| compound | symmetry | theory | Au-site bond length averaged over the 6 nearest neighbours [Å] |
|---|---|---|---|
| Au5BiF8 | C2/m | r2SCAN | 2.591 |